When Se substituting for Sb (site 1 of 5) in In4Al2AsSb5 (P3m1) (1 in 15) is calculated with LDA, the calculated gap between filled and empty levels is 0.000 eV.
We ran PBEsol on MgBiSbO6 (P42nm) and found that its volume is 12.1 Å³ per atom.